DFT results

HSE06 on r²SCAN geometries run on amorphous In-Ga mixed oxide with a molar In-to-Ga ratio of 2:1, In atom (with a share of the trapped electrons; neighbours O at 2.09, 2.13 and 2.23 Å; nearest metal In at 2.83 Å; 3.17 Å from the defect) at interstitial H (charge -1; as a hydroxyl; nearest metals In at 2.8 Å, In at 2.9 Å, Ga at 2.9 Å, In at 3.0 Å and In at 3.1 Å) (remark: such values missed their lab check, which had only other elements; a learned potential made the glass; metals trap two of the electrons, and in HSE06 such forms are almost never as stable as charge +1; includes a lasting rearrangement of the glass) finished: ¹¹⁵In nuclear quadrupole coupling constant (C_Q) = -398 MHz, η_Q = 0.41
DFT (r2SCAN) run on a-InGaZnO (In:Ga:Zn = 4:1:1), In atom (bonded to 5 O; to 6 O without the defect; 2.64 Å from the defect) at interstitial H (charge -1; as H on metal; nearest metals In at 1.8 Å, Zn at 2.0 Å, In at 2.6 Å, Ga at 3.0 Å and Ga at 3.2 Å) (remark: such values missed their lab check, which had only other elements; a learned potential made the glass; usually not the lowest form at this charge) finished: ¹¹⁵In nuclear quadrupole coupling constant (C_Q) = 332 MHz, η_Q = 0.32